La2Cu2AlInGa4 (space group Pmm2) / hybrid DFT (HSE06) / volume 20.1 Å³ per atom
Cu3S2Se (space group R3m) / r2SCAN+SOC / volume 18.1 Å³ per atom
Fe6IrSi (space group R-3m) / hybrid DFT (HSE06) / volume 12.7 Å³ per atom
Bi2CsKZn2 (space group P-3m1) / DFT (r2SCAN) / volume 36.3 Å³ per atom